Simulation summary

Crystal	Symmetry	Functional	Spectral reflectance R(λ) at 450 nm [%]	Spectral reflectance R(λ) at 550 nm [%]	Spectral reflectance R(λ) at 633 nm [%]	Spectral reflectance R(λ) at 650 nm [%]
Y6CTe5	C2/m	r2SCAN+rVV10	28	21	20	21
ZrTa₄Ir₅	No. 123	r²SCAN	55	51	44	43
Ba₂Pd₆InAl	No. 12	r²SCAN	54	53	51	50
Ca2Mg6Ge3	P-62m	r²SCAN	52	51	47	46
Zr₅CN₄	No. 166	r²SCAN	24	74	91	91
NbCuAuZn	P4mm	r²SCAN	46	52	53	56
TaWAl₆	No. 123	r²SCAN	54	48	52	51
Ca₄InBi	No. 123	r²SCAN	35	39	36	36